Computed values

Task: estimate the transition-state theory on optB88-vdW//r²SCAN+rVV10 result for the reaction Ru(EtCp)2 → C14H17Ru* + H* (by C-H scission; Ru(EtCp)2 = bis(ethylcyclopentadienyl)ruthenium) at a full inhibitor layer of pinacolborane (bound by HBpin → BC6H12O2* + ½ H2; 2.5 per nm²), less one molecule per cell, on bare Ru(0001) (1.57 nm² cell, gas at 10 Pa) (remark: not checked against measurements; a spectator ligand has slipped on or left its metal; an unconfirmed saddle; with estimated vibrations).
Answer: log10 of the rate constant of the reverse reaction in s⁻¹ at 250 °C 6.5

Task: estimate the transition-state theory on r²SCAN+rVV10 result for the reaction HfCl4 → HfCl3* + Cl* at a full inhibitor layer of butylamine (bound by BuNH2 → C4H10N* + ½ H2; 6.1 per nm²) on bare (111) face of copper (1.48 nm² cell, gas at 10 Pa) (remark: not checked against measurements; a product has no bond to the surface, and might desorb; an inhibitor lifts off the surface, over an unknown barrier; from a constrained structure, not a true saddle; includes a rearrangement of the surface; the inhibitors move aside, over an unknown barrier; the top may be a constrained point on the way into the layer; with estimated vibrations).
Answer: log10 of the rate constant of the reverse reaction in s⁻¹ at 250 °C -3.1

Q: What does transition-state theory on r²SCAN+rVV10 give for the reaction Hf(NEtMe)4 → HfC12H32N4(H)* (in which the surface's O-H bond parts, with what it took from the surface in brackets; Hf(NEtMe)4 = tetrakis(ethylmethylamido)hafnium) at a full inhibitor layer of trimethoxy(propyl)silane (bound by Si(nPr)(OMe)3 + H* → SiC5H13O2* + CH4O; 2.5 per nm²) on a-HfO2 with an OH site density of 6.7 sites/nm² (1.19 nm² cell, gas at 10 Pa) (remark: not checked against measurements; an unconfirmed saddle; one patch of a glass that a learned potential made; other bonds change too; with estimated vibrations)?
A: The log10 of the rate constant of the reverse reaction in s⁻¹ at 250 °C is 2.4.

Task: estimate the transition-state theory on r²SCAN+rVV10 result for the reaction Co(CO)3(NO) → O* + C3CoNO3* at a full inhibitor layer of butanethiol (bound by BuSH → C4H9S* + ½ H2; 5.6 per nm²) on TiN (100), bare (1.78 nm² cell, gas at 10 Pa) (remark: not checked against measurements; a higher saddle may lie on the way; an unconfirmed saddle; the inhibitors move aside, over an unknown barrier; the reference layer relaxed to a lower form; with estimated vibrations).
Answer: log10 of the rate constant of the reverse reaction in s⁻¹ at 250 °C -2.8 and log10 of the reaction probability per impingement at T = 250 °C -26.0

Task: estimate the transition-state theory on optB88-vdW//r²SCAN+rVV10 result for the reaction MoCl5 → MoCl5* (between the inhibitors) at a full inhibitor layer of 1-octanethiol (bound by OctSH → C8H17S* + ½ H2; 6.1 per nm²), less one molecule per cell, on bare (110) face of tungsten (1.48 nm² cell, gas at 10 Pa) (remark: not checked against measurements; from a constrained structure, not a true saddle; the inhibitors move aside, over an unknown barrier; the top may be a constrained point on the way into the layer; with estimated vibrations).
Answer: log10 of the rate constant of the reverse reaction in s⁻¹ at 400 °C -8.9 and log10 of the reaction probability per impingement at T = 400 °C -2.1

Q: What does transition-state theory on r²SCAN+rVV10 give for the reaction Mo(NMe2)3* + H2 → MoH(NMe2)2* + HNMe2 on methylated amorphous SiO2 (a model of SiOCH), with 2.8 Si-CH3 and 1.4 OH per nm², carrying the product of O-H* + Mo(NMe2)4 → O-Mo(NMe2)3* + HNMe2 (1.45 nm² cell, gas at 10 Pa) (remark: not checked against measurements; a structure isn't fully relaxed; one patch of a glass that a learned potential made; the reference surface isn't in its lowest form; the reference surface relaxed to a lower form; the slab may have a lower form)?
A: The log10 of the rate constant of the reverse reaction in s⁻¹ at 250 °C is 4.3, the E_a,des of the gaseous product at 250 °C (Arrhenius) is 0.74 eV, the log10 of the prefactor of desorption of the gaseous product in s⁻¹ at 250 °C is 17.3 and the base-10 logarithm of the product desorption rate constant in s⁻¹ at 250 °C is 10.2.